| crystal | symmetry | theory | result |
|---|---|---|---|
| Br8MnRbSn2 | P-1 | r²SCAN+U+rVV10 | N_3d(EF) of Mn in states/(eV·Mn atom) 0.14; N_5s(EF) of Sn in states/(eV·Sn atom) 0.19; N_5p(EF) of Sn in states/(eV·Sn atom) 0.054; N_4p(EF) of Br in states/(eV·Br atom) 0.16 |
| B12MgSi2 | Pnma | r²SCAN | formation enthalpy -0.13 eV/atom |
| Y3Rh | Pnma | r²SCAN | net magnetic moment μ 0.14 μB per atom |
| Ag2F8GaNa | C2/m | r²SCAN | formation enthalpy -2.11 eV/atom |
| AsPS3 | Ima2 | r²SCAN+rVV10 | ⟨V_Bader⟩(As) 22.1 Å^3; ⟨V_Bader⟩(P) 12.3 Å^3; ⟨V_Bader⟩(S) 33.1 Å^3 |
| YAg3Se3 | P-31m | r²SCAN + SOC | valence-band spin-splitting energy 0.00 meV; valence-band spin-splitting coefficient α 0.00 eV Å; conduction band spin-splitting energy 0.00 meV; SOC-induced spin-splitting parameter α (conduction band) 0.00 eV Å |
| Ge4Pd | P4/nbm | r²SCAN+rVV10 | zz component of the Pd electric-field-gradient tensor in its principal axis system -0.59 ×10²¹ V/m²; quadrupole asymmetry parameter for palladium 0.00; unsigned quadrupole coupling constant (QCC) of Pd 9.43 MHz; frequency of the uppermost Pd NQR line 2.83 MHz; zz component of the Ge electric-field-gradient tensor in its principal axis system 6.97 ×10²¹ V/m²; quadrupole asymmetry parameter for germanium 0.14 |
| GaTe | R-3m | r²SCAN+rVV10 | electron effective mass 0.25 m₀ |